Simulation summary

* SnZnS2 (Cm), sheet, 2 ML: rVV10 (remark: doubtful) ionisation energy 6.04 eV
* La4PoTe3 (Pm-3m), v_Po⁰, 32-atom supercell: r²SCAN+SOC average DOS within approximately ±0.4 eV of the Fermi level 0.733 states/eV per atom
* (010) Au2ZnAl2 surface (Pmmn), 8.7 Å slab: HISS+SOC (remark: doubtful: it includes the strain energy of another functional's geometry) surface formation energy 1.13 J/m^2
* Cs2KIrBr6 (Fm-3m), Pd_Ir, 1/4 substitution: PBEsol total spin moment ms of the cell 1 Bohr magnetons, maximum atom-resolved spin moment 0.462 Bohr magnetons
* YTaN2 (P63/mmc), Lu_Y, 1/8 substitution: PBEsol+SOC average DOS within approximately ±0.4 eV of the Fermi level 0.051 states/eV per atom
* Hf4ZrSe10 (C2/m), sheet, 1 layer: rev-vdW-DF2 calculated band gap 0.50 eV
* Ga3VO7 (R3m), Cd_Ga, 1/9 substitution: PBEsol calculated widest band gap in the vicinity of the Fermi level 3.127 eV, calculated HOMO-LUMO gap 0.000 eV
* Mg5Ta4 (I4/mmm): SG4 formation energy from the elements 0.19 eV per atom
* LaYPd4Al2 (P-6m2), Ga substituting for Al, 1 in 8: OFR2 average DOS within approximately ±0.4 eV of the Fermi level 0.547 states/eV per atom
* (10-10) Cs2SrMnBr6 surface (P-3m1), 13.3 Å slab: WC (remark: doubtful: it includes the strain energy of another functional's geometry) surface formation energy 0.08 J/m^2
* ordered In0.75Al0.25As (Amm2): GW (G₀W₀@HSE06) calculated widest band gap in the vicinity of the Fermi level 0.922 eV, calculated HOMO-LUMO gap 0.922 eV
* BaAuSn (Imm2), O_i⁰, 24-atom supercell: TM average DOS within approximately ±0.4 eV of the Fermi level 0.314 states/eV per atom
* Nb2W3Mo2 (R-3m), v_W⁰ (next to 1 Mo, 3 Nb and 4 W), 28-atom supercell: HSE06 average DOS within approximately ±0.4 eV of the Fermi level 0.495 states/eV per atom
* Sr3AlO (Pm-3m): r2SCAN average volume per atom 27.7 Å^3/atom
* Zr2PdNi3In2 (P-4m2), Hf_Zr, 1/8 substitution: r2SCAN energy of substitution 0.06 eV
* TaNb2Si4Ge2 (P1): r2SCAN ρ 7.662 g/cm³, average nearest-neighbor distance 2.588 angstrom, unit-cell parameter a 4.852 angstrom, b-axis lattice constant 4.852 angstrom, unit-cell parameter c 6.637 angstrom, average distance d_avg from Ge to the 10 nearest atoms 2.732 angstrom
* ordered Ta1.75Nb0.25N (P3m1), C_N (site 4 of 4), 1/16 substitution: PBEsol average DOS within approximately ±0.4 eV of the Fermi level 0.387 states/eV per atom
* potassium monoferrite (I-42d), Ag_K, 1/8 substitution: PBEsol total spin moment ms of the cell 0.000 Bohr magnetons, maximum atom-resolved spin moment 3.236 Bohr magnetons
* MnFeSe2F2 (Pm): rev-vdW-DF2 magnetic moment per atom 1.10 μ_B/atom
* Mg4PdZn2, (0001) film, ≈7-Å-thick layer with the outermost Mg substituted by In, indices in the ordered crystal's lattice basis: r2SCAN (remark: doubtful) average DOS within approximately ±0.2 eV of the Fermi level 0.445 states/eV per atom
* CrPt5, (010) film, ≈12 Å thick, Pt → Au substitution at the outermost Pt sites: r2SCAN workfunction 4.93 eV
* Au2CuAgS8 (P2): PET-OMat-S (machine-learned potential) formation energy from the elements -0.02 eV per atom
* Pt3AuSb8 (R-3), Sn substituting for Sb (next to 1 Au, 2 Pt and 1 Sb), 1 in 16: WC (remark: doubtful: it includes the strain energy of another functional's geometry) energy of substitution -0.13 eV
* tellurium (P3121), In_Te, 1/27 substitution: vdW-DF calculated HOMO-LUMO gap 0.000 eV